compound	symmetry	system	theory	formation energy (charge +1, Fermi level at VBM) [eV]	formation energy (charge -1, Fermi level at VBM) [eV]
Cd2(SO4)(OH)2	C2/c	F on O's site, site 8f at 0.18 0.13 0.8, in the growth that favours it most	r2SCAN with HSE06 band edges	-1.88	5.63